Calculated properties

formula	space group	system	method	remark	substitution energy E_sub [eV]
TaMoSi	P-62m	Re substituting for Mo, 1 in 9	HSE06	doubtful: it includes the strain energy of another functional's geometry	-0.4